DFT results

Calculations on Mo3Lu2Ba6O18 (R-3m) with DFT (r2SCAN) yield a ⟨V_Bader⟩(Ba) of 22.2 Å^3, a ⟨V_Bader⟩(Lu) of 11.4 Å^3, a ⟨V_Bader⟩(Mo) of 8.5 Å^3 and a ⟨V_Bader⟩(O) of 13.3 Å^3.

Calculations on Zn5Te4S (Imm2) with r2SCAN + SOC yield a r2SCAN-calculated gap including spin-orbit effects of 1.36 eV.